DFT results

MFM capacitor at V = 0 (film: Pca21 HfO₂ (001), both electrodes: TiN (111) with Ti termination), 8 cation planes thick, rock-salt TiN strained to fit the film, abrupt single-domain model, polarization counted from cubic fluorite, with 1/2 O added and 1/2 H added for each outermost cation at its top interface, polarized toward the top interface, planes counted from the interface that the polarization points away from / r2SCAN+rVV10 (remark: not checked against measurements) / out-of-plane polar cation-anion offset in cation plane 2: 0.27 Å / out-of-plane polar cation-anion offset in cation plane 3: 0.28 Å / out-of-plane polar cation-anion offset in cation plane 4: 0.28 Å / out-of-plane polar cation-anion offset in cation plane 5: 0.29 Å / out-of-plane polar cation-anion offset in cation plane 6: 0.29 Å / out-of-plane polar cation-anion offset in cation plane 7: 0.29 Å
zero-bias MIM junction of FE HfO₂(001) (Pca2_1) with W(110) on both sides, 8 cation planes thick, bcc W strained to fit the film, abrupt single-domain model, polarization counted from cubic fluorite, with 1/2 O removed and 1/2 N added for each outermost cation at its top interface, polarized toward the top interface, planes counted from the interface that the polarization points away from / r2SCAN+rVV10 (remark: not checked against measurements) / out-of-plane polar cation-anion offset in cation plane 2: 0.26 Å / out-of-plane polar cation-anion offset in cation plane 3: 0.27 Å / out-of-plane polar cation-anion offset in cation plane 4: 0.27 Å / out-of-plane polar cation-anion offset in cation plane 5: 0.28 Å / out-of-plane polar cation-anion offset in cation plane 6: 0.27 Å / out-of-plane polar cation-anion offset in cation plane 7: 0.27 Å
a shorted capacitor of polar (Pca21) Hf0.5Zr0.5O2 (001) between Ti-ended TiN(111) electrodes, 8 cation planes thick, ordered alloy, rock-salt TiN strained to fit the film, abrupt single-domain model, polarization counted from cubic fluorite, with Mo in place of the metal of the electrode's first plane at its top interface, polarized toward the top interface, planes counted from the interface that the polarization points away from / r2SCAN+rVV10 (remark: not checked against measurements) / out-of-plane polar cation-anion offset in cation plane 2: 0.31 Å / out-of-plane polar cation-anion offset in cation plane 3: 0.32 Å / out-of-plane polar cation-anion offset in cation plane 4: 0.33 Å / out-of-plane polar cation-anion offset in cation plane 5: 0.33 Å / out-of-plane polar cation-anion offset in cation plane 6: 0.34 Å / out-of-plane polar cation-anion offset in cation plane 7: 0.34 Å